Within r2SCAN+rVV10, monoclinic C15H11BrF3NO2S in P21, #4 is found to have a V/N of 11.0 Å³/atom. Within r²SCAN, V3CrGa2C2 in P3m1 is found to have a G-modulus of 124 GPa, an elastic modulus of 300 GPa, a ν of 0.20, a D_calc of 6.52 g/cm³, a bulk modulus of 169 GPa and an elastic anisotropy (universal index) of 0.10.